DFT results

hydrogen-terminated silicon (111) with one Si-H bond per top-layer atom, etch step (*Si)SiH2F + H2O(g) → *SiH + SiH2F(OH)(g) (H2O breaking the last Si-Si back bond), supercell cross-section 1.15 nm² by RPBE//r²SCAN+rVV10 (remark: not checked against measurements) => reactant adsorption energy (negative if bound) 0.07 eV, E_rxn (non-interacting products minus non-interacting reactants) -0.93 eV, relative energy of the adsorbed product state (separated reactants = 0) -0.83 eV, desorption energy of the gas-phase product -0.10 eV